DFT results

| compound | case | theory | remark | result |
|---|---|---|---|---|
| rutile TiO2 with 1 Zr for Ti in 8 formula units | (110) film at 0% biaxial strain, space group C2/m, the ideal rutile cell's axes a ≤ b, single domain at 0 K and fixed strain | PBEsol | the same calculation in r2SCAN+rVV10 missed its lab check; for one orientation of the dopants; undoped rutile TiO2 comes out much too soft | smallest eigenvalue of the static dielectric tensor 149; intermediate principal value of the static permittivity tensor 223; maximum principal static relative permittivity 336 |
| a-InGaO (In:Ga = 1:1) | Ga atom (bonded to 4 O; 3.84 Å from the defect) at an O vacancy (charge 0; the missing O was bonded to 1 In and 2 Ga; nearest metals Ga at 1.7 Å, Ga at 1.7 Å, In at 2.5 Å, In at 2.9 Å and Ga at 3.2 Å) | r2SCAN | such values missed their lab check; a learned potential made the glass | C_Q(⁷¹Ga) -8.6 MHz; quadrupole asymmetry parameter η 0.61 |